First-principles data

Mg₃Hf₂ intermetallic (R3̄m), neutral magnesium vacancy defect (next to 12 Mg), calculated in a cell of 35 atoms; DFT (r2SCAN); electronic DOS in a window of about ±0.4 eV centered on the Fermi energy 0.559 states/eV per atom